{"formula": "NbWS2TeSe", "sg": "#6", "xc": "DFT-LDA", "remark": "doubtful: it includes the strain energy of another functional's geometry", "energy relative to the composition-weighted average of WNbS2Se2 and WNbS2Te2 in their R3m forms [meV per atom]": -6.753}
{"formula": "Nb2W2S4Te3Se", "sg": "#6", "xc": "OFR2", "remark": "doubtful: it includes the strain energy of another functional's geometry", "energy relative to the composition-weighted average of WNbS2Se2 and WNbS2Te2 in their R3m forms [meV per atom]": -3.112}